First-principles data

1. cubic trinickel silicide (Ni3Si) [Pm-3m], Zn dissolved, rich limits set by the pure elements or spontaneous vacancies, ignoring other compounds: r2SCAN (remark: this method missed its lab check; this route is in doubt) Q (V_Ni mechanism, equilibrium, Ni-rich, from the most stable site) 3.34 eV, activation energy for Ni-vacancy-mediated diffusion at equilibrium under Si-rich conditions, referenced to the most stable site 1.95 eV